Simulation summary

ordered Hg0.5Cd0.5Te (R3m, #160), (01-18) face, terminated by CdTe (out of HgCdTe2) over HgCdTe2, from the bulk band edges; r²SCAN+rVV10; electron affinity: 5.24 eV
BaF2O7Si2Y2 (P-1, #2), vanadium at the yttrium position; DFT-HSE06; transition level above valence band (+2/+1): 0.48 eV; transition level below conduction band (+2/+1): 6.45 eV; transition level above valence band (+1/0): 1.83 eV; transition level below conduction band (+1/0): 5.10 eV; transition level above valence band (0/-1): 3.96 eV; transition level below conduction band (0/-1): 2.97 eV
AlB14Ni20 (Fm-3m, #225), (100) face, terminated by B over 4 B; DFT-r2SCAN; outer atoms move out from slab middle (B): -0.52 Å
Ba3OSb2 (Pbam, #55), V_Sb defect, Wyckoff position 4h (0.11, 0.98, 0.5); DFT-HSE06 (remark: further charges may be stable); transition level above valence band (+1/0): 0.85 eV; transition level below conduction band (+1/0): 0.11 eV
Nb5P4Pd4 (I4/m, #87), (001) face, terminated by Nb5P4Pd4 over Nb5P4Pd4; DFT-r2SCAN; surface energy: 2.13 J/m2
SrZr0.375Hf0.625O3 (I4/mcm, #140), randomly substituted solid solution; DFT-r2SCAN (remark: The cell didn't keep the structure that is given, since the atoms of one kind of site moved 0.35 Å together, so its values are those of a distorted form); volume: 13.8 Å³/atom
Ba2CoF6 (I4/mmm, #139), (102) face, terminated by half a plane of F over Ba; r²SCAN+U; moment within spheres of topmost atoms (Co): 2.55 μB
GeN4SiZn2 (I-4, #82), V_Zn defect, 2c (0, 0.5, 0.25); r²SCAN with HSE06 band edges; zero phonon line (electron capture at charge -1): 2.23 eV; relaxation energy (electron capture at charge -1): 0.66 eV; mean phonon energy (electron capture at charge -1): 74 meV; lower bound on the Huang Rhys factor (electron capture at charge -1): 9.0; classical barrier to nonradiative capture (electron capture at charge -1): 0.93 eV; emission peak if radiative (electron capture at charge -1): 1.57 eV
Ir4Ge5 (P-4c2), (104) surface, ending in Ge over Ge and Ge; DFT-r2SCAN; work function: 4.76 eV
CoSb2O3Cl2 (P-1); r²SCAN+U+rVV10; layer thickness between outermost nuclei: 5.48 Å; layer spacing in the crystal: 7.23 Å; shortest contact between layers: 3.58 Å
Ge3Ru2 (P-4c2, #116), (102) face, terminated by Ge over Ge and 2 Ru, from the bulk band edges; DFT-HSE06; electron affinity: 3.38 eV
orthorhombic BeN2Si (Pna21, #33), V_Si defect, in the growth limit that most favours this defect; r²SCAN with HSE06 band edges; formation energy with Fermi level at valence band top (charge +4): 2.23 eV; formation energy with Fermi level at valence band top (charge +3): 2.88 eV; formation energy with Fermi level at valence band top (charge +2): 3.86 eV; formation energy with Fermi level at valence band top (charge +1): 6.33 eV; formation energy with Fermi level at valence band top (charge -3): 17.22 eV; formation energy with Fermi level at valence band top (charge -4): 21.77 eV
C14H6K2O18Tb2 (P-1, #2), (001) face, terminated by O over O and C, from the bulk band edges; DFT-HSE06 (remark: 4f levels left out); ionization energy: 7.95 eV
ordered ZnSe0.75S0.25 (R3m, #160), S_i defect; DFT-HSE06; transition level above valence band (+1/0): 0.17 eV; transition level below conduction band (+1/0): 2.30 eV; transition level above valence band (0/-2): 2.45 eV; transition level below conduction band (0/-2): 0.02 eV
scheelite-type CrO4Y; r²SCAN+U; net magnetic moment: 0.00 μB/atom
GaS6Y3 (Cmc21, #36), S_Ga defect; DFT-HSE06 (remark: further charges may be stable); transition level above valence band (-1/-3): 2.01 eV; transition level below conduction band (-1/-3): 1.08 eV
AuF4Li (C2/c, #15), F_i defect; r²SCAN with HSE06 band edges; unpaired electrons (charge +1): 0.00; unpaired electrons (charge 0): 1; unpaired electrons (charge -1): 0.00
CaO4Sc2 (Cmcm, #63), Sc_Ca defect; DFT-HSE06; transition level above valence band (+1/0): 4.46 eV; transition level below conduction band (+1/0): 0.03 eV
thortveitite-type Ge2O7Sc2 (C2/m, #12), Ge_Sc defect, in the growth limit that most favours this defect; r²SCAN with HSE06 band edges (remark: The perfect crystal gains by a distortion that a defect or a carrier set off in another calculation, so it is probably unstable at 0 K, and these numbers are for the undistorted form); formation energy with Fermi level in mid gap: 0.35 eV
V0.233Ta0.767B (Cmcm), random alloy; DFT-r2SCAN; volume: 10.8 Å³/atom
CrGaO6Sn (P42nm, #102), (100) face, terminated by 3 O over GaCrSn, from the bulk band edges; DFT-HSE06; electron affinity: 6.93 eV
C2NZr3 (P-3m1, #164), (0001) face, terminated by half a plane of N over Zr; DFT-r2SCAN; outer atoms move out from slab middle (N): -0.36 Å
MoN3Y (C2/c, #15), (001) face, terminated by N over 2 N; DFT-r2SCAN; filled surface states above valence top: 0.52 eV; tensile surface stress averaged over directions: 0.4 N/m
double perovskite O6SbSmSr2, Sr_Sm defect; r²SCAN with HSE06 band edges; zero phonon line (electron capture at charge 0): 4.49 eV; relaxation energy (electron capture at charge 0): 1.28 eV; mean phonon energy (electron capture at charge 0): 52 meV; lower bound on the Huang Rhys factor (electron capture at charge 0): 24.7; classical barrier to nonradiative capture (electron capture at charge 0): 2.02 eV; emission peak if radiative (electron capture at charge 0): 3.21 eV
In5.25Ga1.75Te10 (R32, #155), randomly substituted solid solution; r²SCAN+rVV10; mean nearest neighbour distances (In–In): 2.76 Å; mean nearest neighbour distances (In–Ga): 2.65 Å; mean nearest neighbour distances (In–Te): 2.82 Å; mean nearest neighbour distances (Ga–Te): 2.65 Å
fluorite-type Ga2Pt, (100) face, terminated by Pt over 2 Ga; DFT-r2SCAN; work function: 4.60 eV
As2V3 (P4/m, #83); DFT-r2SCAN; nearest neighbours (V–As): 2.44 Å; nearest neighbours (V–V): 2.71 Å
pyrochlore Lu2O7V2 (Fd-3m, #227), (110) face, terminated by LuVO3 over 2 O; DFT-r2SCAN; work function: 4.04 eV
Mo2N (I41/amd, #141), dilute limit of Se doping; DFT-r2SCAN (remark: it replaces Mo; with a chemical potential of 0.0 eV for the replaced atom); heat of solution from its element: 1.47 eV
BiS3Sc (P21/m, #11), S_Bi defect; r²SCAN+rVV10 with HSE06 band edges; unpaired electrons (charge +1): 0.00; unpaired electrons (charge 0): 1; unpaired electrons (charge -1): 0.00
Y2Mo0.5Mn1.5O7 (Fd-3m, #227), randomly substituted solid solution; r²SCAN+U; volume: 11.6 Å³/atom
Pd3S (Cmcm, #63), (001) face, terminated by half a plane of Pd over Pd2S; DFT-r2SCAN; work function: 4.67 eV